{"compound": "sodium strontium nitride Na2SrN6", "space_group": "Immm", "method": "r²SCAN", "current spin polarization P (majority minus minority) [%]": -10, "smallest principal value of the plasma frequency tensor [eV]": 1.98, "plasma frequency maximized over polarization directions [eV]": 3.31, "resistivity–MFP product [10⁻¹⁶ Ω m²]": 24.2, "minimum ρλ over the transport axes [10⁻¹⁶ Ω m²]": 16.0, "resistivity scaling figure of merit ρ0 × λ (worst axis) [10⁻¹⁶ Ω m²]": 42.7}